Calculated properties

NiAl [Pm-3m], randomly placed Re atoms on Ni sites, 2.8 per 100 lattice sites, or 6% of the Ni sites by DFT-PBEsol -> typical distance from Re to the nearest Re 4.51 Å, typical distance from Re to the nearest Ni 2.87 Å, typical distance from Re to the nearest Al 2.52 Å, typical distance from Ni to the nearest Ni 2.83 Å, typical distance from Ni to the nearest Al 2.46 Å, typical distance from Al to the nearest Al 2.84 Å